DFT results

GGA-PBEsol predicts that Ni substituting for Zn in Zr4ZnN3 [P63/mmc] (1 in 6) has a D(E) averaged from about 0.4 eV below to about 0.4 eV above E$_F$ of 0.451 states/eV per atom.

EV93 gives a chromium dopant on a vanadium site in trigonal VPt$_2$S$_6$ [P-3m1] (1 in 4) a D(E) averaged from about 0.4 eV below to about 0.4 eV above E$_F$ of 0.298 states/eV per atom, a spin polarization near the Fermi level of 69.19 %, a total magnetization of the cell of 5.332 μB and a highest spin magnetic moment among all atomic sites of 2.770 μB.

r²SCAN predicts that a titanium dopant on a hafnium site (next to 5 Hf, 4 Rh and 4 Zr) in tetragonal ordered Hf$_{1.5}$Zr$_{0.5}$Rh [P4mm] (1 in 12) has a D(E) averaged from about 0.4 eV below to about 0.4 eV above E$_F$ of 0.728 states/eV per atom.

HSE predicts that a neutral niobium vacancy (site 1 of 2) in monoclinic Nb$_2$Mo$_4$IrAl [Pm] (32-atom cell) has a D(E) averaged from about 0.4 eV below to about 0.4 eV above E$_F$ of 0.710 states/eV per atom.

GGA-PBEsol predicts that a neutral Zn vacancy in Sc4Rh2CuZn [R-3m] (32-atom cell) has a D(E) averaged from about 0.4 eV below to about 0.4 eV above E$_F$ of 0.681 states/eV per atom.

GGA-PBEsol predicts that rhombohedral CaLa$_2$RhS$_6$ [R-3] has a D(E) averaged from about 0.4 eV below to about 0.4 eV above E$_F$ of 0.603 states/eV per atom and a largest normal-mode wavenumber at the simulation cell's Brillouin-zone center of 370.3 cm⁻¹.

MS-B86bl predicts that cubic LaYOs$_4$ [F-43m] has a D(E) averaged from about 0.4 eV below to about 0.4 eV above E$_F$ of 1.106 states/eV per atom.

GGA-PBEsol gives a neutral titanium vacancy in triclinic TiTaNb$_3$ [P-1] (30-atom cell) a D(E) averaged from about 0.4 eV below to about 0.4 eV above E$_F$ of 1.392 states/eV per atom.

r2SCAN+SOC predicts that an oxygen dopant on a carbon site in rhombohedral Sn$_2$Si$_7$C [R3m] (1 in 4) has a D(E) averaged from about 0.4 eV below to about 0.4 eV above E$_F$ of 0.101 states/eV per atom.

LDA predicts that tetragonal Mo$_5$Pt$_4$ [I4/mmm] has a D(E) averaged from about 0.4 eV below to about 0.4 eV above E$_F$ of 0.835 states/eV per atom.

HSE gives an oxygen dopant on a carbon site in tetragonal TiTaC$_2$ [I4$_1$/amd] (1 in 16) a D(E) averaged from about 0.4 eV below to about 0.4 eV above E$_F$ of 0.214 states/eV per atom.

GGA-PBEsol gives a neutral aluminum vacancy (5-fold site) in tetragonal BaAuAl$_6$ [P4/mmm] (32-atom cell) a D(E) averaged from about 0.4 eV below to about 0.4 eV above E$_F$ of 0.294 states/eV per atom.

GGA-PBEsol gives a boron dopant on a carbon site (next to 6 Ti) in trigonal Ti$_3$TaAl$_2$C$_2$ [P3m1] (25% B) a D(E) averaged from about 0.4 eV below to about 0.4 eV above E$_F$ of 0.481 states/eV per atom.

r²SCAN gives orthorhombic VAl$_2$Fe [Fmmm] a D(E) averaged from about 0.4 eV below to about 0.4 eV above E$_F$ of 0.589 states/eV per atom, a spin polarization near the Fermi level of 11.57 % and a highest spin magnetic moment among all atomic sites of 2.377 μB.

GGA-PBEsol predicts that tetragonal Y$_4$Ru$_3$Rh [P4/mmm] has a D(E) averaged from about 0.4 eV below to about 0.4 eV above E$_F$ of 0.717 states/eV per atom.

GGA-PBEsol predicts that trigonal Fe$_2$Co [P-3m1] has a D(E) averaged from about 0.4 eV below to about 0.4 eV above E$_F$ of 0.827 states/eV per atom, a spin polarization near the Fermi level of -34.32 % and a highest spin magnetic moment among all atomic sites of 2.574 μB.